Simulation summary

Task: estimate the MACE-MPA-0 (machine-learned potential) result for a neutral Si vacancy in TaIrSi (Pnma) (24-atom cell, from the pure elements).
Answer: E_f 3.0 eV

Q: What does PBEsol give for the (101̄0) surface plane of cobalt aluminum germanide (CoAl₆Ge₂) (P6̄2m, hexagonal) (5.7 Å film)?
A: The N(E) within ~0.2 eV of EF is 0.449 states/eV per atom.

Q: What does MACE-MPA-0 (machine-learned potential) give for a neutral Oᵢ center in Sc₄H₁₁F (Cm, monoclinic) (32-atom cell, from the pure elements)?
A: The E_f is -3.5 eV.

Q: What does PET-OMAD-S (machine-learned potential) give for Ti substituting for Sc (site 2 of 3) in Sc5PtAu4 (P4/mmm) (1 in 20)?
A: The substitutional energy is 1.1 eV.

Q: What does PBEsol give for a neutral Hᵢ center in lanthanum titanium oxide (La₃Ti₄O₁₂) (Amm2, orthorhombic) (38-atom cell, from the pure elements)?
A: The E_f is 0.3 eV.

Task: estimate the PBEsol result for the (100) surface plane of CoNi₃ intermetallic (Imm2, orthorhombic) (3.7 Å film) (remark: doubtful).
Answer: N(E) within ~0.2 eV of EF 1.642 states/eV per atom and spin polarization ratio near the Fermi energy -74.28 %

Task: estimate the r2SCAN+SOC result for a neutral Y_Bi center in Y₄BiAs₂Se (P2/m, monoclinic) (32-atom cell, from the pure elements) (remark: doubtful: it includes the strain energy of another functional's geometry).
Answer: E_f 6.4 eV

Task: estimate the rev-vdW-DF2 result for a B_Sb center (3-fold site) in stibnite diantimony trisulfide (1 in 24).
Answer: computed largest energy gap near the Fermi level 1.228 eV and computed highest occupied to lowest unoccupied eigenvalue gap 1.228 eV
When undoped Sb2S3 (orthorhombic, Pnma) is measured, the band gap is 1.72 eV (298 K, direct).

Q: What does r2SCAN+D3(BJ) give for an isolated sheet of Sn₄GeS₅Se₅ (Cm, monoclinic) (2 layers)?
A: The cleaving energy is 0.3 J/m^2.

Q: What does HSEsol+SOC give for the barium aluminum sulfide (100) surface (I422, tetragonal) (15.3 Å film)?
A: The ionization energy is 6.9 eV.

Q: What does BEEF-vdW give for Ti₈Fe₃CoIn₄ intermetallic (P1, triclinic) (remark: doubtful: it includes the strain energy of another functional's geometry)?
A: The mixing energy relative to Ti₂CoIn and Ti₂FeIn in the C2/m structure is 2.275 meV per atom.

Task: estimate the SevenNet-0 (machine-learned potential) result for V₆Fe₇ intermetallic (R3̄m, rhombohedral).
Answer: GH 52.68 GPa, isotropic Young's modulus in the Voigt–Reuss–Hill (VRH) scheme 144.8 GPa, elastic constant C11 300.4 GPa, elastic constant C12 160.2 GPa, elastic constant C13 154.4 GPa and elastic constant C33 214.2 GPa

Q: What does PBEsol give for the (010) surface of NiWO4 (P2/c) (16.9 Å film) (remark: not the ground state)?
A: The ionization energy is 7.2 eV.

Task: estimate the r2SCAN result for the (001) surface plane of barium arsenide (Ba₅As₂) (C2/c, monoclinic) (12.9 Å film).
Answer: average distance from each atom to its closest neighbor 3.254 Å, distance between the top and bottom atomic planes of the slab 11.92 Å and minimum atomic pair distance r_min 3.168 Å

Task: estimate the PBEsol result for a Ni_Pt center in Ir₃Pt intermetallic (I4/mmm, tetragonal) (1 in 8).
Answer: N(E) within ~0.4 eV of EF 1.106 states/eV per atom

Task: estimate the r2SCAN result for Y₈Sb₃Te₄S (R3̄m, rhombohedral).
Answer: a 8.618 Å and unit cell dimension c 21.34 Å

Q: What does CAM-B3LYP+SOC give for a S_Te center in Cd₂HgSe₂Te (Imm2, orthorhombic) (1 in 5)?
A: The computed largest energy gap near the Fermi level is 2.831 eV and the computed highest occupied to lowest unoccupied eigenvalue gap is 2.831 eV.

Q: What does PBEsol give for CoFePtNi intermetallic (P2/m, monoclinic)?
A: The volume is 12 Å3/atom.

Task: estimate the optB88-vdW result for vanadium zinc silicide (V₉Zn₂Si₁₆) (P1, triclinic) (far pair).
Answer: N(E) within ~0.4 eV of EF 0.468 states/eV per atom

Q: What does r2SCAN+D3(BJ) give for a neutral v_S center (next to 2 Pt and 1 V) in vanadium platinum sulfide (VPtS₄) (C2/m, monoclinic) (36-atom cell)?
A: The average outward relaxation of the first-neighbor shell around the defect is 0.032 Å and the maximum change in position of a host atom is 0.226 Å.

Task: estimate the HSE06 result for the (0001) surface plane of ZrTi₂Ni₉ intermetallic (R3̄m, rhombohedral) (18.7 Å film).
Answer: N(E) within ~0.2 eV of EF 0.130 states/eV per atom

Q: What does r2SCAN give for a Fe_Ni center (next to 3 Al, 1 Cu, 4 Hf and 3 Ni) in Hf₂Ni₃CuAl₂ intermetallic (P3m1, trigonal) (8.33% Fe)?
A: The a is 4.081 Å, the unit cell dimension c is 7.993 Å, the avg. dopant–NN distance (11 neighbors) is 2.610 Å and the ΔV_atom/V_atom is 0.064 %.

Task: estimate the PBEsol result for a (112̄0) slab of molybdenum ruthenium germanide (MoRuGe) (about 8 Å thick (on the ordered crystal's own axes)).
Answer: computed energy band gap 0.0 eV

Task: estimate the PBEsol result for a Ca_Ba center in barium silicide (P6/mmm, hexagonal) (1 in 12).
Answer: N(E) within ~0.4 eV of EF 0.534 states/eV per atom

Task: estimate the GW (G0W0@r2SCAN) result for monoclinic hafnium molybdate (C2/c, monoclinic).
Answer: computed energy band gap 4.7 eV

Task: estimate the r2SCAN+rVV10 result for a neutral S vacancy (site 3 of 7) in Hf3TiS7Se (Cm) (36-atom cell, from the pure elements) (remark: doubtful: it includes the strain energy of another functional's geometry).
Answer: E_f 3.5 eV

Q: What does r2SCAN give for Sc₃PtNi₂ intermetallic (P4/mmm, tetragonal)?
A: The volume is 16 Å3/atom.

Task: estimate the PBEsol result for a neutral Sn-on-Ge antisite (site 1 of 3) in SnGe (P-6m2) (36-atom cell, Ge-rich).
Answer: E_f 0.0 eV

Task: estimate the LC-ωPBE result for RbCuCl3 (I4/mmm) (remark: doubtful: a missing or small moment may come from starting with too little spin, or none).
Answer: computed largest energy gap near the Fermi level 4.625 eV and computed highest occupied to lowest unoccupied eigenvalue gap 4.625 eV

Task: estimate the HSE06 result for La4Zn3Ga (R-3m).
Answer: N(E) within ~0.4 eV of EF 0.787 states/eV per atom

Q: What does PBEsol give for Hf6NiSe2 (P-62m) (remark: without LO-TO splitting)?
A: The maximum zone-center phonon frequency (no LO-TO splitting) is 225 1/cm.

Q: What does r2SCAN give for TlMnAsI6 (P312)?
A: The me* is 0.62 m₀.